In4Te4SeS in P3m1 | r2SCAN+rVV10 | electron band mass 0.42 mₑ